At the optB88-vdW//rev-vdW-DF2 level, the reaction Ru(C6H6)(chd)* → Ru(cyclo[CCHCHCHCHCH])(chd)* + H* on Ru/Si-terminated CsCl-type RuSi(110) (chd: 1,3-cyclohexadiene) (remark: the same calculation in rev-vdW-DF2 missed its lab check; the barrier may be too low, as DFT didn't follow the whole path) shows a reaction barrier measured from the adsorbed reactant of 0.52 eV and a transition-state energy referenced to the vapor-phase reactant of -0.39 eV. According to r²SCAN with HSE06 band edges, a Ca atom occupying a C lattice site (Ca(C)) in 4H-SiC (Wyckoff 2b site with 4 Si neighbours, mean distance 1.88 Å, under the most favourable growth conditions, Δμ_Ca = -0.63 eV and Δμ_C = -0.03 eV relative to the elemental phases) (remark: not converged with the cell's size; an unsure finite-size correction; not checked against measurements) has a ΔEf(q = +4) with the Fermi energy at the VBM of 6.06 eV and a ΔEf(q = +3) with the Fermi energy at the VBM of 6.47 eV. At the r²SCAN+rVV10 level, the reaction Zr* + 4 F* + 3 HCl(g) → ZrFCl3(g) + 3 HF(g) at the added Zr atom (originally bonded to 6 F) on β-ZrF4(100) plus one ZrF4 formula unit (simulation cell with a 1.54 nm² cross-section parallel to the surface) (remark: this method missed its lab check on which materials etch) shows an overall reaction energy per atom removed of 2.63 eV. According to rev-vdW-DF2//r²SCAN+rVV10, the removal of one surface atom as RuO2F2(g) on O-precovered Ru(0001) (θ_O = 0.25 ML, hcp hollows, 2×2) with F adsorbed at 11.9 atoms/nm² (simulation cell with a 1.01 nm² cross-section parallel to the surface) (remark: not checked against measurements; a rebuilt layer, which a real surface needn't reach; an upper bound) has an energy cost of removal at the easiest site found, with any ligands abstracted from the surface of 5.58 eV. At the r²SCAN ΔSCF on r²SCAN+rVV10 geometries level, a surface O atom (bonded to H and Si, and to Al of the adsorbate; donating an H bond to O; 1.5 Å below the adsorbate-free surface's top heavy atom) beside the adsorbed product of the step O-H* + O-AlMe(OiPr)* → (O)2Al(OiPr)* + CH4 (earlier: AlMe2(OiPr) monomer binds at O-H and loses Me as CH4) on amorphous SiO2 surface with OH at an areal density of 4.1 nm⁻² (surface coverage 0.69 nm⁻²) (remark: its lab check passed, but had no case like this; one small patch, and a learned potential made the glass; the surface is metastable, as it has a lower form; the product may have lower forms) shows an O 1s core-level binding energy (CLBE, from the surface's pre-adsorption vacuum level, aligned to one measured peak) of 539.55 eV, an O 1s core-level shift with respect to the substrate line of 1.34 eV, an O 1s CLS in the initial-state approximation, relative to the substrate peak of 1.10 eV and a ΔBE_final(O 1s) vs. substrate peak of 0.24 eV. According to r²SCAN+rVV10, a freestanding (100)-oriented cubic fluorite CeO2 (Fm-3m) film 8 cation layers thick (nothing adsorbed on either face) (remark: not checked against measurements) has a mean cation–O bond length for 2-coordinate O at the surface of 2.17 angstrom, an average Bader charge of 2-fold coordinated surface O of -1.12 e, a mean cation–O bond length for 4-coordinate O at the surface of 2.37 angstrom and an average Bader charge of 4-fold coordinated surface O of -1.22 e. According to HSE06, a Ta interstitial defect (Ta(i)) in monoclinic HfO2 (charge -2, spin 1/2, about C1 symmetry, nucleus: Hf with 7 O at 2.04 to 2.28 Å, 3.5 Å from the atom with the most spin) (remark: hardly checked against measurements for such a metal; this charge is never the stable one; the orbital term is left out, and may be large; the isotropic part lacks core polarization) has an A_iso(¹⁷⁷Hf) of -9.44 MHz and a ¹⁷⁷Hf anisotropic hyperfine parameter b (A∥ = a + 2b) of -0.52 MHz. According to r²SCAN with spin–orbit coupling, KRh2P2 [I4/mmm] (r2SCAN structure) has a ⟨vF⟩ of 6.03 ×10⁵ m/s.